DFT results

The (001) surface of Cs2HgF4 (space group I4/mmm) (21.4 Å film) was studied in r2SCAN, where its electron affinity equals 2.69 eV.